{"formula": "LaBi2", "sg": "P4/nmm", "xc": "DFT (LDA)", "electronic DOS in a window of about ±0.2 eV centered on the Fermi energy [states/eV per atom]": 0.823}
{"formula": "Cr3Au5", "sg": "Cmmm", "xc": "DFT-r2SCAN", "remark": "not the ground state", "formation energy [eV/atom]": 0.0}
{"formula": "Mg2Zn3S2Te3", "sg": "R3m", "case": "-3% uniaxial strain along [1-100], other dimensions held", "xc": "r2SCAN+rVV10", "calculated direct band gap [eV]": 1.003}
{"formula": "trigonal ordered W0.25Mo0.75Se0.75Te1.25", "sg": "P3m1", "case": "+3% biaxial strain in the (0001) plane", "xc": "rev-vdW-DF2", "a-axis lattice constant [Å]": 3.551, "c-axis length [Å]": 26.96, "crystallographic density Dx [g/cm^3]": 7.597, "⟨dNN⟩ [Å]": 2.664, "minimum distance from W to its nearest neighbors [Å]": 2.739, "maximum first-shell bond length around tungsten [Å]": 2.740}
{"formula": "orthorhombic Au2HgSiS2Se2", "sg": "Fmm2", "xc": "r2SCAN+D3(BJ)", "calculated band gap [eV]": 0.0}
{"formula": "tetragonal CuGaSb", "sg": "I4mm", "xc": "PET-MAD-S 1.6 (machine-learned potential)", "remark": "doubtful: it includes the strain energy of another functional's geometry", "formation energy [eV/atom]": 0.2}
{"formula": "monoclinic NiPdTi2", "sg": "Pm", "xc": "MACE-MPA-0 (machine-learned potential)", "remark": "doubtful", "average volume per atom [A^3/atom]": 15}
{"formula": "Ga2SiSe", "sg": "I-42d", "xc": "PBEsol+D3", "C13 [GPa]": 50.41, "C33 [GPa]": 99.27, "C44 [GPa]": 43.23, "median optical transition energy E_med [eV]": 3.382, "Poisson's ratio νH in the Hill approximation": 0.284, "vL (polycrystal) [km s⁻¹]": 4.994}
{"formula": "monoclinic Hf4CN3", "sg": "C2/c", "case": "+1.5% shear strain between [010] and [100]", "xc": "DFT-PBEsol", "electronic DOS in a window of about ±0.4 eV centered on the Fermi energy [states/eV per atom]": 0.262, "E(ε) − E(0) [meV per atom]": 1.489, "shear component of the stress tensor [GPa]": 2.711}
{"formula": "rhombohedral AuRhO2", "sg": "R-3m", "case": "+1.8% shear strain between [1-100] and [0001]", "xc": "DFT-r2SCAN", "energy at which optical absorption first reaches 10 per micrometre [eV]": 1.540, "reflectance (589 nm) [%]": 41.40, "n(589 nm)": 3.590, "optical extinction coefficient at a wavelength of 589 nm": 1.854, "n(193 nm)": 1.823, "optical extinction coefficient at a wavelength of 193 nm": 1.202}
{"formula": "Pb3Si5C6Ge2", "sg": "P3m1", "xc": "r2SCAN-L", "remark": "doubtful: it includes the strain energy of another functional's geometry", "formation energy [eV/atom]": 0.5}
{"formula": "trigonal BaMn2F6", "sg": "P-31m", "case": "spins parallel", "xc": "DFT-PBEsol", "a-axis lattice constant [Å]": 5.566, "c-axis length [Å]": 5.480, "crystallographic density Dx [g/cm^3]": 4.079, "⟨dNN⟩ [Å]": 2.164}
{"formula": "rhombohedral LuCuO2", "sg": "R-3m", "xc": "SevenNet-l3i5 (machine-learned potential)", "bulk modulus K [GPa]": 117}
{"formula": "trigonal InHgGaF6", "sg": "P312", "xc": "DFT-r2SCAN", "energy at which optical absorption first reaches 10 per micrometre [eV]": 1.977, "reflectance (589 nm) [%]": 22.18, "n(589 nm)": 2.413, "optical extinction coefficient at a wavelength of 589 nm": 0.868, "n(193 nm)": 1.283, "optical extinction coefficient at a wavelength of 193 nm": 0.796}
{"formula": "cubic Kr", "sg": "Fm-3m", "xc": "HSE06+D3", "calculated band gap [eV]": 8.6, "experiment": "Kr (solid, Fm-3m): band gap = 11.7 eV"}
{"formula": "monoclinic Y2ZnPtO6", "sg": "C2/m", "xc": "DFT-r2SCAN", "average volume per atom [A^3/atom]": 12}
{"formula": "tetragonal WCo4", "sg": "I4/m", "xc": "SevenNet-l3i5 (machine-learned potential)", "average volume per atom [A^3/atom]": 12}
{"formula": "cubic CsBaP", "sg": "F-43m", "xc": "SCAN", "formation energy [eV/atom]": -0.7}
{"formula": "rhombohedral SbCr2AlO6", "sg": "R3", "xc": "DFT-HSE06", "bulk modulus K [GPa]": 203}
{"formula": "GaAl2PAs2", "sg": "Imm2", "case": "-3% biaxial strain in the (100) plane", "xc": "DFT-PBEsol", "average volume per atom [A^3/atom]": 21}
{"formula": "monoclinic ordered RhI2.5Br0.5", "sg": "Cm", "xc": "rVV10", "formation energy [eV/atom]": -0.7}
{"formula": "Li3MgPd4Zn4", "sg": "Cm", "xc": "r2SCAN+D3(BJ)-ATM+SOC", "calculated band gap [eV]": 0.0}
{"formula": "ScMo2AlIn3", "sg": "Cmmm", "case": "Cmmm order with 50% unlike pairs", "xc": "DFT-PBEsol", "bulk modulus K [GPa]": 128}
{"formula": "rhombohedral Cd4Pb3S6Se", "sg": "R3m", "case": "on the lattice of Cd4Hg3S6Se", "xc": "DFT-r2SCAN", "⟨dNN⟩ [Å]": 2.551, "⟨dNN⟩ (Pb site, 4-fold coordination) [Å]": 2.757}